When Li$_2$Rb$_2$SiO$_4$ [P$\bar{1}$] is calculated with DFT-PBEsol (remark: doubtful: two programs disagree under PBEsol), the hole eff. mass (directional harmonic avg.) is 4.135 m0. We ran AM05 on a substitutional Hg impurity at the Ga site in scandium gallium nitride Sc$_6$Ga$_2$N [Fm$\bar{3}$m] (1 out of 8) and found that its density of states within about 0.4 eV of the Fermi energy is 0.838 states/eV per atom. We ran DFT (LDA) on the yttrium scandium indium nitride YSc$_2$InN$_4$ [C2/m] and found that its mean atomic volume is 12.0 Å³ per atom. When the yttrium molybdenum oxide Y$_6$MoO$_{12}$ [R$\bar{3}$] is calculated with DFT-PBEsol, the low-frequency dielectric constant is 27.4. We ran WC on the cesium rubidium nickel chloride CsRbNiCl$_5$ [Imm2] and found that its net magnetization is 0.12 Bohr magnetons per atom. We ran DFT-r2SCAN on Cd$_3$SbBr$_3$ [Pm$\bar{3}$m] and found that its mean atomic volume is 28.5 Å³ per atom. We ran rVV10 on a sheet of RhPCl$_2$ [P3m1] (2 ML) and found that its cleavage energy is 0.38 J m⁻². When a neutral vacant Se site (next to 6 In) in GaIn$_5$Te$_4$Se$_2$ [P3m1] (36-atom cell, chemical potentials of the pure elements) is calculated with DFT-r2SCAN, the formation energy E$_f$ is 1.41 eV.